Calculated properties

* a-InGaZnO (In:Ga:Zn = 1:2:1), O atom (bonded to 4 In and 1 Ga at 2.10 to 2.61 Å), defect-free quenched configuration #7: HSE06 on r²SCAN geometries (remark: such values missed their lab check; a learned potential made the glass) ¹⁷O C_Q 1.92 MHz
* a-InGaZnO (In:Ga:Zn = 2:1:1), O atom (bonded to 2 In and 1 Ga; 2.76 Å from the defect) at an O vacancy (charge +2; the missing O was bonded to 2 Ga and 1 Zn; nearest metals Ga at 1.8 Å, Zn at 1.9 Å, Ga at 2.7 Å, Ga at 2.7 Å and Ga at 3.4 Å): HSE06 on r²SCAN geometries (remark: such values missed their lab check; a learned potential made the glass) ¹⁷O C_Q 5.98 MHz
* amorphous gallium zinc oxide with an atomic Ga:Zn ratio of 5:1, O atom (bonded to 2 Ga and 1 Zn; 3.22 Å from the defect) at an O vacancy (charge +2; the missing O was bonded to 2 Ga and 2 Zn; nearest metals Ga at 2.2 Å, Ga at 2.4 Å, Zn at 2.5 Å, Zn at 2.8 Å and Ga at 3.4 Å): HSE06 on r²SCAN geometries (remark: such values missed their lab check; a learned potential made the glass) ¹⁷O C_Q 4.96 MHz
* amorphous indium gallium oxide with an atomic In:Ga ratio of 3:1, O atom (bonded to 4 In; 3.96 Å from the defect) at interstitial H (charge +1; as a hydroxyl; nearest metals In at 2.6 Å, In at 2.6 Å, In at 2.6 Å, In at 2.8 Å and In at 3.2 Å): DFT (r2SCAN) (remark: such values missed their lab check; a learned potential made the glass; includes a lasting rearrangement of the glass; the sign means little, as η is near 1) ¹⁷O C_Q 1.33 MHz, quadrupole asymmetry parameter η 0.93
* amorphous In-Ga-Zn oxide (In:Ga:Zn = 3:2:1), O atom (bonded to 2 In, 1 Ga and 1 Zn at 1.88 to 2.24 Å), defect-free, quenched sample 3: DFT (r2SCAN) (remark: such values missed their lab check; a learned potential made the glass) ¹⁷O C_Q -2.62 MHz, quadrupole asymmetry parameter η 0.75
* a-InGaZnO (In:Ga:Zn = 1:3:6), O atom (bonded to 1 Ga and 2 Zn; to 1 In, 1 Ga and 2 Zn without the defect; 3.49 Å from the defect) at interstitial H (charge -1; as a hydroxyl; nearest metals Zn at 2.3 Å, Zn at 2.4 Å, Ga at 2.6 Å, Zn at 2.6 Å and In at 3.0 Å): HSE06 on r²SCAN geometries (remark: such values missed their lab check; a learned potential made the glass; metals trap two of the electrons, and in HSE06 such forms are almost never as stable as charge +1; includes a lasting rearrangement of the glass) ¹⁷O C_Q 4.64 MHz
* In2O3 in the amorphous state, O atom (bonded to 4 In; 2.64 Å from the defect) at an O vacancy with one H 2.6 Å away (charge -1; as H on metal; the missing O was bonded to 4 In; the metals nearest to the vacant site are In at 1.8 Å, In at 2.1 Å, In at 2.3 Å, In at 3.0 Å and In at 3.9 Å): HSE06 on r²SCAN geometries (remark: such values missed their lab check; a learned potential made the glass; it may ionize in a larger cell; metals trap two of the electrons, and in HSE06 such forms are almost never as stable as charge +1) ¹⁷O C_Q 1.98 MHz
* amorphous In-Ga oxide (In:Ga = 2:1), O atom (bonded to 2 In and 1 Ga; 2.48 Å from the defect) at an O vacancy holding two H (charge +2; as one H on metal and a hydroxyl; the missing O was bonded to 4 In; nearest metals In at 2.1 Å, In at 2.2 Å, In at 2.5 Å, In at 2.6 Å and Ga at 3.6 Å): LAK on r²SCAN geometries (remark: such values missed their lab check; a learned potential made the glass) ¹⁷O C_Q 4.32 MHz
* amorphous In-Ga-Zn oxide (In:Ga:Zn = 2:1:3), O atom (bonded to 1 In and 3 Zn; 2.55 Å from the defect) at interstitial H (charge -1; as a hydroxyl; nearest metals Zn at 2.1 Å, Zn at 2.3 Å, Zn at 2.4 Å, In at 2.5 Å and In at 2.7 Å): LAK on r²SCAN geometries (remark: such values missed their lab check; a learned potential made the glass; the structure isn't a minimum in HSE06; metals trap two of the electrons, and in HSE06 such forms are almost never as stable as charge +1; includes a lasting rearrangement of the glass; the sign means little, as η is near 1) ¹⁷O C_Q -3.26 MHz
* a-InGaZnO (In:Ga:Zn = 2:3:1), O atom (bonded to 2 Ga and 1 Zn; 2.01 Å from the defect) at interstitial H (charge +1; as a hydroxyl; nearest metals Zn at 2.3 Å, Ga at 2.6 Å, In at 2.6 Å, In at 2.7 Å and Ga at 2.9 Å): HSE06 on r²SCAN geometries (remark: such values missed their lab check; a learned potential made the glass) ¹⁷O C_Q -4.84 MHz
* a-InGaZnO (In:Ga:Zn = 2:1:2), O atom (bonded to 1 Ga and 3 Zn; 3.19 Å from the defect) at an O vacancy holding one H (charge -1; as H on metal; the missing O was bonded to 1 Ga and 3 Zn; nearest metals Zn at 1.7 Å, Ga at 2.1 Å, Zn at 2.5 Å, Zn at 2.8 Å and In at 2.8 Å): HSE06 on r²SCAN geometries (remark: such values missed their lab check; a learned potential made the glass; it may ionize in a larger cell; metals trap two of the electrons, and in HSE06 such forms are almost never as stable as charge +1) ¹⁷O C_Q 4.29 MHz
* a-InGaZnO (In:Ga:Zn = 1:4:1), O atom (bonded to 3 Ga; 3.55 Å from the defect) at an O vacancy holding two H (charge 0; as two H on metals; the missing O was bonded to 3 Ga and 1 Zn; nearest metals Ga at 1.7 Å, Ga at 2.0 Å, Ga at 2.4 Å, Zn at 2.7 Å and Ga at 3.5 Å): HSE06 on r²SCAN geometries (remark: such values missed their lab check; a learned potential made the glass) ¹⁷O C_Q 5.89 MHz
* amorphous indium zinc oxide with an atomic In:Zn ratio of 2:1, O atom (bonded to 3 In; 3.56 Å from the defect) at an O vacancy (charge +2; the missing O was bonded to 1 In and 3 Zn; nearest metals Zn at 1.8 Å, Zn at 2.0 Å, In at 2.7 Å, Zn at 2.7 Å and In at 3.3 Å): HSE06 on r²SCAN geometries (remark: such values missed their lab check; a learned potential made the glass) ¹⁷O C_Q 4.52 MHz
* amorphous indium zinc oxide with an atomic In:Zn ratio of 1:2, O atom (bonded to 2 In and 2 Zn; 2.08 Å from the defect) at an O vacancy holding two H (charge +2; as one H on metal and a hydroxyl; the missing O was bonded to 2 In and 2 Zn; nearest metals In at 2.1 Å, Zn at 2.1 Å, Zn at 2.4 Å, In at 2.8 Å and Zn at 3.0 Å): HSE06 on r²SCAN geometries (remark: such values missed their lab check; a learned potential made the glass) ¹⁷O C_Q 3.44 MHz
* amorphous Ga-Zn oxide (Ga:Zn = 1:1), O atom (bonded to 2 Ga and 1 Zn; 2.78 Å from the defect) at an O vacancy holding one H (charge +1; as H on metal; the missing O was bonded to 2 Ga and 1 Zn; nearest metals Ga at 1.8 Å, Ga at 1.9 Å, Zn at 2.6 Å, Zn at 2.9 Å and Ga at 3.3 Å): LAK on r²SCAN geometries (remark: such values missed their lab check; a learned potential made the glass) ¹⁷O C_Q 3.69 MHz
* a-InGaZnO (In:Ga:Zn = 5:1:3), O atom (bonded to 3 In and 1 Zn; 3.92 Å from the defect) at interstitial H (charge -1; as H on metal; nearest metals Zn at 1.7 Å, In at 1.9 Å, Zn at 2.5 Å, Ga at 2.9 Å and In at 3.2 Å): HSE06 on r²SCAN geometries (remark: such values missed their lab check; a learned potential made the glass; usually not the lowest form at this charge) ¹⁷O C_Q 2.15 MHz
* amorphous gallium zinc oxide with an atomic Ga:Zn ratio of 2:1, O atom (bonded to 3 Ga; 2.47 Å from the defect) at an O vacancy with one H 2.0 Å away (charge -1; as H on metal; the missing O was bonded to 2 Ga and 2 Zn; the metals nearest to the vacant site are Ga at 1.5 Å, Zn at 1.6 Å, Ga at 2.0 Å, Zn at 2.7 Å and Zn at 2.8 Å): DFT (r2SCAN) (remark: such values missed their lab check; a learned potential made the glass; metals trap two of the electrons) ¹⁷O C_Q 5.09 MHz, quadrupole asymmetry parameter η 0.42
* amorphous indium gallium oxide with an atomic In:Ga ratio of 1:5, O atom (bonded to 2 In and 1 Ga; 3.80 Å from the defect) at an O vacancy with one H 4.1 Å away (charge +1; as H on metal; the missing O was bonded to 3 Ga; the metals nearest to the vacant site are Ga at 2.2 Å, Ga at 2.6 Å, Ga at 2.9 Å, Ga at 3.1 Å and Ga at 3.1 Å): LAK on r²SCAN geometries (remark: such values missed their lab check; a learned potential made the glass) ¹⁷O C_Q 4.22 MHz
* amorphous indium gallium oxide with an atomic In:Ga ratio of 1:1, O atom (bonded to 2 In and 1 Ga; 2.59 Å from the defect) at an O vacancy holding one H (charge +1; as H on metal; the missing O was bonded to 1 In and 2 Ga; nearest metals Ga at 1.6 Å, In at 2.2 Å, Ga at 2.8 Å, In at 3.4 Å and Ga at 3.6 Å): DFT (r2SCAN) (remark: such values missed their lab check; a learned potential made the glass; includes a lasting rearrangement of the glass) ¹⁷O C_Q 3.98 MHz, quadrupole asymmetry parameter η 0.70
* amorphous indium zinc oxide with an atomic In:Zn ratio of 1:5, O atom (bonded to 4 Zn; 2.87 Å from the defect) at an O vacancy holding one H (charge +1; as H on metal; the missing O was bonded to 2 In and 2 Zn; nearest metals Zn at 2.0 Å, Zn at 2.0 Å, In at 2.2 Å, In at 2.9 Å and Zn at 3.2 Å): LAK on r²SCAN geometries (remark: such values missed their lab check; a learned potential made the glass) ¹⁷O C_Q -1.88 MHz
* amorphous gallium zinc oxide with an atomic Ga:Zn ratio of 1:5, O atom (bonded to 1 Ga and 3 Zn at 1.89 to 2.08 Å), defect-free quenched configuration #6: DFT (r2SCAN) (remark: such values missed their lab check; a learned potential made the glass) ¹⁷O C_Q 2.05 MHz, quadrupole asymmetry parameter η 0.56
* amorphous gallium zinc oxide with an atomic Ga:Zn ratio of 1:2, O atom (bonded to 3 Ga; 2.61 Å from the defect) at interstitial H (charge -1; as H on metal; nearest metals Zn at 1.7 Å, Ga at 1.7 Å, Zn at 2.7 Å, Zn at 3.0 Å and Zn at 3.1 Å): HSE06 on r²SCAN geometries (remark: such values missed their lab check; a learned potential made the glass; usually not the lowest form at this charge) ¹⁷O C_Q 5.38 MHz
* a-InGaZnO (In:Ga:Zn = 5:1:6), O atom (bonded to 1 Ga and 3 Zn; 3.80 Å from the defect) at an O vacancy (charge +2; the missing O was bonded to 2 In and 2 Zn; nearest metals Zn at 2.1 Å, In at 2.2 Å, In at 2.3 Å, Zn at 2.4 Å and Zn at 3.2 Å): DFT (r2SCAN) (remark: such values missed their lab check; a learned potential made the glass) ¹⁷O C_Q -3.37 MHz, quadrupole asymmetry parameter η 0.77
* amorphous In-Ga-Zn oxide (In:Ga:Zn = 3:1:1), O atom (bonded to 2 In and 1 Zn; to 2 In and 2 Zn without the defect; 2.29 Å from the defect) at interstitial H (charge +1; as a hydroxyl; nearest metals Zn at 2.3 Å, Zn at 2.5 Å, In at 2.6 Å, In at 2.8 Å and In at 2.8 Å): LAK on r²SCAN geometries (remark: such values missed their lab check; a learned potential made the glass; includes a lasting rearrangement of the glass) ¹⁷O C_Q -4.56 MHz
* amorphous indium zinc oxide with an atomic In:Zn ratio of 5:1, O atom (bonded to 3 In; to 4 In without the defect; 2.58 Å from the defect) at an O vacancy holding one H (charge +1; as H on metal; the missing O was bonded to 2 In and 1 Zn; nearest metals Zn at 1.9 Å, In at 2.2 Å, In at 2.6 Å, Zn at 2.7 Å and In at 3.3 Å): LAK on r²SCAN geometries (remark: such values missed their lab check; a learned potential made the glass; includes a lasting rearrangement of the glass) ¹⁷O C_Q 5.07 MHz
* InGaZnO4 in the amorphous state, O atom (bonded to 2 In and 1 Ga; to 3 In and 1 Ga without the defect; 1.75 Å from the defect) at an O vacancy (charge +2; the missing O was bonded to 3 In; nearest metals In at 2.1 Å, In at 2.2 Å, In at 2.4 Å, Ga at 3.2 Å and In at 3.3 Å): HSE06 on r²SCAN geometries (remark: such values missed their lab check; a learned potential made the glass; the sign means little, as η is near 1) ¹⁷O C_Q 2.94 MHz
* a-InGaZnO (In:Ga:Zn = 1:3:2), O atom (bonded to 1 In, 1 Ga and 1 Zn; 2.97 Å from the defect) at an O vacancy holding one H (charge -1; as H on metal; the missing O was bonded to 2 In, 1 Ga and 1 Zn; nearest metals Ga at 2.1 Å, In at 2.2 Å, Zn at 2.2 Å, In at 2.4 Å and Zn at 3.2 Å): LAK on r²SCAN geometries (remark: such values missed their lab check; a learned potential made the glass; it may ionize in a larger cell; metals trap two of the electrons, and in HSE06 such forms are almost never as stable as charge +1) ¹⁷O C_Q 4.34 MHz
* a-InGaZnO (In:Ga:Zn = 1:1:4), O atom (bonded to 1 In and 3 Zn; 3.42 Å from the defect) at interstitial H (charge -1; as a hydroxyl; nearest metals Zn at 2.5 Å, Zn at 2.5 Å, Zn at 2.5 Å, Zn at 2.8 Å and Ga at 3.2 Å): LAK on r²SCAN geometries (remark: such values missed their lab check; a learned potential made the glass; it may ionize in a larger cell; metals trap two of the electrons, and in HSE06 such forms are almost never as stable as charge +1) ¹⁷O C_Q -2.02 MHz
* a-InGaZnO (In:Ga:Zn = 4:2:3), O atom (bonded to 2 In, 1 Ga and 1 Zn; 3.55 Å from the defect) at an O vacancy with one H 2.2 Å away (charge -1; as H on metal; the missing O was bonded to 2 In and 2 Ga; the metals nearest to the vacant site are In at 1.5 Å, Zn at 1.7 Å, In at 2.3 Å, Ga at 2.8 Å and Ga at 3.7 Å): DFT (r2SCAN) (remark: such values missed their lab check; a learned potential made the glass; metals trap two of the electrons, and in HSE06 such forms are almost never as stable as charge +1) ¹⁷O C_Q 2.14 MHz, quadrupole asymmetry parameter η 0.67
* amorphous indium zinc oxide with an atomic In:Zn ratio of 1:3, O atom (bonded to 2 In and 2 Zn; 3.25 Å from the defect) at interstitial H (charge -1; as H on metal; nearest metals Zn at 1.6 Å, Zn at 1.7 Å, In at 3.0 Å, Zn at 3.0 Å and In at 3.1 Å): LAK on r²SCAN geometries (remark: such values missed their lab check; a learned potential made the glass; the structure isn't a minimum in HSE06; usually not the lowest form at this charge) ¹⁷O C_Q 3.66 MHz
* a-InGaZnO (In:Ga:Zn = 4:1:1), O atom (bonded to 3 In and 1 Zn; 2.73 Å from the defect) at an O vacancy holding one H (charge +1; as H on metal; the missing O was bonded to 3 In and 1 Zn; nearest metals In at 2.2 Å, In at 2.3 Å, Zn at 2.5 Å, In at 2.6 Å and Ga at 3.3 Å): HSE06 on r²SCAN geometries (remark: such values missed their lab check; a learned potential made the glass) ¹⁷O C_Q 2.47 MHz
* a-InGaZnO (In:Ga:Zn = 1:1:2), O atom (bonded to 1 Ga and 2 Zn; 2.91 Å from the defect) at two interstitial H from a split H2 (charge 0; as one H on metal and a hydroxyl; the metals nearest to either H are Zn at 1.6 Å, Zn at 2.5 Å, In at 2.6 Å, In at 2.6 Å and In at 2.8 Å): DFT (r2SCAN) (remark: such values missed their lab check; a learned potential made the glass) ¹⁷O C_Q 5.47 MHz, quadrupole asymmetry parameter η 0.55